Simulation summary

one-shot HSE06 on r2SCAN+rVV10 orbitals and geometries gives a vacuum-separated Hf0.5Zr0.5O2 (011) slab containing 12 cation planes and constructed from the non-centrosymmetric orthorhombic structure (space group Pca2_1) (P ∥ c, alternating Hf/Zr planes, 3 H2O(ads) per face and 1 H⁺ moved (P+ face → P− face) per 37 Å²) (remark: not checked against measurements; some molecules are loosely bound and turn easily; sensitive to the arrangement of H; the k-mesh can miss a band edge) an electron affinity (from the bulk band edge, polarization's positive face) of 1.54 eV and an electron affinity (from the bulk band edge, polarization's negative face) of 1.51 eV.
r2SCAN+rVV10 gives a free-standing rock-salt (Fm-3m) MgO(110) slab with 10 cation layers (2×2 lateral supercell (A = 50 Å²), top and bottom surfaces each carrying 7 H2O) (remark: not checked against measurements; some molecules are loosely bound and turn easily; sensitive to the arrangement of H; the k-mesh can miss a band edge) an electron affinity (from the bulk band edge, mean of both faces) of 1.38 eV.